{"formula": "BaIr2Al9", "sg": "P6/mmm, No. 191", "xc": "r2SCAN meta-GGA", "E_form [eV/atom]": -0.6}
{"formula": "Nb6WIn", "sg": "Pm-3", "xc": "r2SCAN meta-GGA", "E_form [eV/atom]": -0.1}
{"formula": "CuNi2Ge4O12", "sg": "P-1, No. 2", "xc": "r2SCAN+U", "E_form [eV/atom]": -1.4}
{"formula": "MnNi2Ir6", "sg": "P-1, No. 2", "xc": "r2SCAN meta-GGA", "E_form [eV/atom]": -0.1}
{"formula": "RbHgZnF6", "sg": "C2/m, No. 12", "xc": "r2SCAN meta-GGA", "E_form [eV/atom]": -2.1}
{"formula": "LiAg2ZnCl6", "sg": "P1, No. 1", "xc": "r2SCAN meta-GGA", "E_form [eV/atom]": -1.1}
{"formula": "Ba3Sn2Bi3", "sg": "C2/m, No. 12", "xc": "r2SCAN+rVV10", "E_form [eV/atom]": -0.8}
{"formula": "TiMnCoGe", "sg": "F-43m, No. 216", "xc": "r2SCAN meta-GGA", "E_form [eV/atom]": -0.3}